Task: estimate the rev-vdW-DF2 result for the band of the O-H stretch of OH bonded to Hf (the 3rd highest in wavenumber of 3 such; one mode per cell) at the reacting site after the step O-Hf(NEtMe)(OH)2* + H2O → O-Hf(OH)3* + HNEtMe (earlier: Hf(NEtMe)4 binds at O-H and loses NEtMe as HNEtMe, then H2O replaces the grafted group's NEtMe with OH, releasing HNEtMe (twice)) on Q³ α-cristobalite SiO₂(101) surface (4.9 SiOH nm⁻²) (1.6 nm² cell) (remark: the product may have lower forms).
Answer: avg. bond length (stretching bonds) 0.973 Å

Task: estimate the r2SCAN+rVV10 result for the band of the Si-H stretch of SiH bonded to three Si (mixed with the antisymmetric Ge-H stretch of GeH3 bonded to Si; one mode per cell) at the reacting site after the step GeH4(g) → GeH3* + H* (at an adatom and the nearest rest atom (bare Si and bare Si)) on clean Si(111)-2 × 2 bearing adatoms (1.5 nm² cell) (remark: the product may have lower forms).
Answer: avg. bond length (stretching bonds) 1.494 Å and longitudinal Cartesian force constant between the bonded atoms 15.9 eV/Å²

Task: estimate the r2SCAN+rVV10 result for the band of the C-H stretch of CH3 bonded to three Ru (the higher in wavenumber of 2 such; one mode per cell) at the reacting site after the step AlMe3 → AlMe2* + Me* on Ru(0001) with hcp-site O at one-quarter-monolayer coverage in a (2×2) arrangement (1.0 nm² cell) (remark: the product may have lower forms).
Answer: avg. bond length (stretching bonds) 1.097 Å and longitudinal Cartesian force constant between the bonded atoms 29.4 eV/Å²

Q: What does r2SCAN+rVV10 give for the band of the O-H stretch of weakly hydrogen-bonded OH bonded to Ga and In (one mode per cell) at the reacting site after the step O-H* + SiH3(NiPr2) → O-SiH3* + HNiPr2 on a-InGaZnO₄ surface at a coverage of 6.9 OH/nm² (1.2 nm² cell) (remark: one small patch, and a learned potential made the glass; the product may have lower forms)?
A: The avg. bond length (stretching bonds) is 0.968 Å, the longitudinal Cartesian force constant between the bonded atoms is 46.3 eV/Å² and the hydrogen-bond length from H to H is 1.83 Å.

Task: estimate the DFT-PBEsol result for the band of the Ru-N stretch of NH bonded to Ru and Si (mixed with the skeletal bend at Si bonded to four N; one mode per cell) at the reacting site after the step N-H* + Ru(EtCp)(dmpd) → N-Ru(EtCp)* + Hdmpd (dmpd = 2,4-dimethylpentadienyl) on β-Si3N4(0001) with 6.0 NH2 and 6.0 NH per nm² (1.5 nm² cell) (remark: the product may have lower forms).
Answer: avg. bond length (stretching bonds) 1.932 Å